formula; symmetry; system; theory; remark; result
Ru_6 cluster on the clean Ta-terminated θ-TaN(0001) surface; -; lowest form found, unreacted with the surface; GGA-PBEsol; "the same calculation in r2SCAN+rVV10 missed its lab check; a larger cell may hold a lower, longer shape"; "energy cost of splitting off one atom as an isolated adatom 0.08 eV; reaction energy for dissociation into adsorbed fragments of 4 and 2 atoms 0.30 eV"
bare Ge(100) p(2×2) surface with tilted dimers; -; Cl atom (bonded to Ge of the surface) of reacted SiHCl3 (split into Cl2HSi (on Ge) and Cl (on Ge)), coverage 0.78 per nm²; r²SCAN on r²SCAN+rVV10 geometries; other products may be lower; "Bader atomic charge q(Cl) in the electronic ground state -0.57 e; final-state Bader charge of Cl, including the core-hole charge 0.07 e; adsorbate Bader electron gain in the core-hole state (overstates charge transfer) 0.29"
direct dissociation of CN* to adsorbed C and adsorbed N over Ru(10-15); -; -; optB88-vdW//rev-vdW-DF2; not checked against measurements; ΔE_rxn (species adsorbed separately) 0.02 eV
monoclinic hafnium(IV) oxide; No. 14; Si-H pair (Si_Hf–H_i), charge 0, spin 1/2, about C1 symmetry, nucleus: O with 1 Si at 1.64 Å and 2 Hf at 2.11 to 2.21 Å, 1.64 Å from the atom with the most spin; DD-PBE0 on HSE06 geometries; this charge is never the stable one; "¹⁷O isotropic hyperfine coupling constant -43.9 MHz; ¹⁷O anisotropic HFCC A_aniso (A∥ = A_iso + 2A_aniso) -8.56 MHz; ¹⁷O C_Q -3.19 MHz; spin density integrated over the atom's Voronoi cell 0.049 electrons"
HfO2 in the monoclinic P21/c phase with Zr on 50% of cation sites, the dopants occupying adjacent cation planes in turn, planes perpendicular to the polar-phase b axis; -; stress-free, Hf16Zr16O64 cell; r²SCAN+rVV10; -; "Zr effective coordination number 6.7; mean bond length of zirconium atoms 2.140 Å; Hf effective coordination number 6.7; mean bond length of hafnium atoms 2.128 Å; O effective coordination number 3.4; mean bond length of oxygen atoms 2.135 Å"
gas-phase silylation reaction ScBr3 + SiH2Cl2 → Sc(SiHCl2)Br2 + HBr; -; -; collision-limit rate theory on PW6B95-D3(BJ)//ωB97X-D3(BJ); "not checked against measurements; no saddle was found, and the real rate may be far lower"; "log10 of an upper limit on the rate constant (cm³ molecule⁻¹ s⁻¹) at 100 °C in the high-pressure limit -30.4; log10 of an upper limit on the rate constant (cm³ molecule⁻¹ s⁻¹) at 200 °C in the high-pressure limit -26.0; log10 of an upper limit on the rate constant (cm³ molecule⁻¹ s⁻¹) at 300 °C in the high-pressure limit -23.1; log10 of an upper limit on the rate constant (cm³ molecule⁻¹ s⁻¹) at 400 °C in the high-pressure limit -21.1"
amorphous InGaZnO4 (cooled at 270 K/ps); -; "In atom (with a share of the trapped electrons; neighbours O at 2.17, 2.24, 2.26, 2.26 and 2.49 Å; nearest metal In at 2.95 Å; 4.81 Å from the defect) at an O vacancy holding one H (charge -1; as H on metal; the missing O was bonded to 2 In and 1 Ga; nearest metals Ga at 1.6 Å, In at 2.1 Å, In at 2.7 Å, Ga at 3.5 Å and Ga at 3.6 Å)"; LAK ΔSCF on r²SCAN geometries; "not checked against measurements; a learned potential made the glass; it may ionize in a larger cell; metals trap two of the electrons, and in HSE06 such forms are almost never as stable as charge +1; without the cell's charged background, about 0.2 eV higher per unit of positive charge"; In 3d chemical shift in binding energy, referenced to the average of all In sites in the defect-free film -0.16 eV
wz-ZnO with a cation-site Mg concentration of 33.3%; -; (0001) film at -1% biaxial strain, one quasi-random Zn32Mg16O48 cell; GGA-PBEsol; not checked against measurements; stiffened longitudinal acoustic velocity along c 6.93 km s⁻¹
gas-phase abstraction Cu(iPr-amd) + CH3 → Cu(CH3CH(CH3)NC(CH2)NCH(CH3)CH3) + CH4; -; iPr-amd: N,N'-diisopropylacetamidinate; transition-state theory with Eckart tunneling on PBE0-D3(BJ)//ωB97X-D3(BJ); not checked against measurements; "log₁₀[k_∞(100 °C)/(cm³ molec⁻¹ s⁻¹)] -16.6; log₁₀[k_∞(200 °C)/(cm³ molec⁻¹ s⁻¹)] -16.1; log₁₀[k_∞(300 °C)/(cm³ molec⁻¹ s⁻¹)] -15.7; log₁₀[k_∞(400 °C)/(cm³ molec⁻¹ s⁻¹)] -15.4"
substitutional tungsten on an titanium site in a-Ti42C17N41; -; mean over sites; PBEsol on r²SCAN geometries; "not checked against measurements; a learned potential made the glass; sites were chosen for an easy hop of the host's atom"; "E_bind to an adjacent Ti vacancy (> 0 for attraction) 0.11 eV; migration barrier into a neighboring Ti vacancy 2.09 eV; vacancy-hop activation energy relative to Ti self-diffusion (migration barrier difference minus binding energy) 0.61 eV"
Rh(cod)Cp adsorbed on Rh(111) precovered with 10.2 H per nm²; -; 1.57 nm² cell, cod: 1,5-cyclooctadiene; rev-vdW-DF2; -; "q_Bader(ads) 0.20 e; ΔΦ (after minus before adsorption) -1.66 eV; upper end of the adsorbate's harmonic vibrational spectrum 3104 cm-1"
amorphous SiO2 slab bearing 4.1 OH per square nanometer of surface; -; "band of the antisymmetric Mo-Cl stretch of Cl bonded to Mo (mixed with the skeletal bend at Mo bonded to four Cl and two O; skeletal bend at Si bonded to four O; 2 modes per cell) at the reacting site before the step O-H* + O-MoCl4* → (O)2MoCl3* + HCl (earlier: MoCl5 binds at O-H and loses Cl as HCl), 1.5 nm² cell"; GGA-PBEsol; "such values missed their lab check in r2SCAN+rVV10; one small patch, and a learned potential made the glass; less sure, as it couples to atoms that were held"; intensity-weighted ⟨ν̃_harm⟩ 335 cm-1